HSE06 on r2SCAN geometries run on amorphous oxide with a metal composition of In:Ga:Zn = 2:1:2, Zn atom (bonded to 4 O; 2.59 Å from the defect) at interstitial H (charge -1; as a hydroxyl; nearest metals Zn at 2.6 Å, In at 2.7 Å, In at 2.7 Å, Zn at 2.9 Å and In at 2.9 Å) (remark: such values missed their lab check; a learned potential made the glass; it may ionize in a larger cell; metals trap two of the electrons, and in HSE06 such forms are almost never as stable as charge +1) finished: ⁶⁷Zn quadrupole coupling constant (C_Q) = 31.5 MHz